Computed values

Formula; System; Functional; Remark; Minimum Xe–F bond length [Å]; Longest Xe–F bond [Å]; Δz above the uppermost heavy atom of the adsorbate-free surface [Å]
bare anatase TiO2(101); Xe atom (bonded to 2 F) of intact adsorbed XeF2, coverage 0.86 per nm²; r2SCAN+rVV10; at best metastable, as a reacted form is lower; 1.96; 2.07; 2.4